{"formula": "SiH2N(CH3)2–H bond-breaking step SiH3N(CH3)2* → SiH2N(CH3)2* + H* on Si-terminated t-WSi2(112) with 9.6 CO nm⁻² preadsorbed", "case": "surface cell area 1.24 nm²", "xc": "rev-vdW-DF2", "remark": "the layer has a lower arrangement that the search missed; the barrier may be far too high, as the path may not begin at the reactant's lowest pose; the saddle has no imaginary mode on a rigid slab; the surface itself rearranges; counts from the reactant's rearranged layer; the search may have missed a lower arrangement of the layer; may include a further rebuilding of the surface; the layer is metastable", "Si-H distance in the transition state (breaking bond) [Å]": 2.26, "net Bader charge on the adsorbate in the transition state [e]": 0.03, "zero-point correction to the forward barrier [eV]": -0.03}